Simulation summary

With vdW-DF2, we obtain for Ga substituting for Al in TaRuCoAl (F-43m) (1 in 8) a density of states within about 0.4 eV of the Fermi energy of 0.590 states/eV per atom, a spin polarization ratio near the Fermi energy of 42.84 %, a net magnetic moment of the simulation cell (spin only) of 7.721 μB and a largest local spin magnetic moment μ_spin of 0.800 μB.
Calculations on the hexagonal CaYPd4Al2(11-20) surface (P-6m2, no. 187) (slab thickness = 6.5 Å) with r²SCAN+D3(BJ) yield a density of states within about 0.2 eV of the Fermi energy of 0.489 states/eV per atom.
With DFT-r2SCAN, we obtain for orthorhombic Ba3Au3In6SiGe2 (Fmm2, no. 42) a ρ_calc of 8.037 g/cm³, an average nearest-neighbor distance of 2.840 Å, an a of 6.633 Å, a lattice constant b of 19.89 Å, a cell length c of 11.68 Å and an avg. NN distance (Ge) of 2.570 Å.
Calculations on cotunnite-type calcium difluoride with r²SCAN+D3(BJ)-ATM yield a calculated largest gap near EF of 8.803 eV and a calculated occupied-unoccupied gap of 8.803 eV. In experiments on CaF2 (Fm-3m), the band gap is 12.1 eV (bulk).
Calculations on FrLiWO4 (I-4) with DFT-HSE06 yield a calculated largest gap near EF of 5.980 eV and a calculated occupied-unoccupied gap of 5.980 eV.
Calculations on SrEu2Ag6Si6 (Fmmm) with DFT-PBEsol yield a density of states within about 0.4 eV of the Fermi energy of 1.129 states/eV per atom, a spin polarization ratio near the Fermi energy of 75.29 %, a largest local spin magnetic moment μ_spin of 6.460 μB and a formation energy referenced to the I4/mmm phases of EuAg2Si2 and SrAg2Si2 of 1.819 meV per atom.
Calculations on the Cl_S defect (site 3 of 3) in orthorhombic AgHg2BS4 (Pmn21, no. 31) (1 of 16 replaced) with PET-OMAD-S+D3(BJ) (machine-learned potential) yield a substitution energy E_sub of 0.07 eV.
With BEEF-vdW, we obtain for a (100)-oriented film of V6Mo (~9 Å thick ({332} of the parent cubic lattice), outermost V replaced by Ti) a work function Φ of 3.62 eV.
With DD-RSH-CAM, we obtain for the Sb_S defect (10-fold site) in monoclinic Sr2Bi2O2S3 (C2/m, no. 12) (1 of 9 replaced) a calculated largest gap near EF of 1.192 eV, a calculated occupied-unoccupied gap of 0.428 eV, a net magnetic moment of the simulation cell (spin only) of 1 μB and a largest local spin magnetic moment μ_spin of 0.492 μB.
Calculations on orthorhombic Sc8TaSbS4 (Amm2, no. 38) with DFT-HSE06 (remark: doubtful: the cell and its end members may not have kept one structure) yield a formation energy referenced to the Cmcm phases of Sc4SbS2 and Sc4TaS2 of -16.69 meV per atom.
Calculations on rhombohedral Hf3Zr3TaN8 (R-3m, no. 166) with vdW-DF3-opt1 yield a density of states within about 0.4 eV of the Fermi energy of 0.290 states/eV per atom.
With DFT-HSE06, we obtain for the tetragonal SrMg2PtIn(1 0 0) surface (I4mm, no. 107) (slab thickness = 13.1 Å) a calculated band gap of 0.00 eV.
Calculations on RhSb3Se6S2 (C2/m) with rev-vdW-DF2 yield an E_f of -0.26 eV/atom.
With DFT-r2SCAN, we obtain for Bi substituting for Sb (next to 3 Pt and 1 Sb) in IrPt3Sb8 (R-3) (6.25% Bi) an a of 9.204 Å, a cell length c of 11.25 Å, an average distance from the impurity site to the 4 nearest atoms of 2.783 Å and a ΔV_atom/V_atom of 0.678 %.
Calculations on the tetragonal Sc5PtNi4(1 0 1) surface (P4/mmm, no. 123) (slab thickness = 9.3 Å) with r²SCAN+rVV10 yield a density of states within about 0.2 eV of the Fermi energy of 0.727 states/eV per atom.
With DFT-r2SCAN, we obtain for a (110)-oriented film of K2CuO2 (film thickness ~11 Å, plane indexed on the ordered lattice, Co replacing the outermost Cu atoms) a largest local spin magnetic moment μ_spin of 2.330 μB.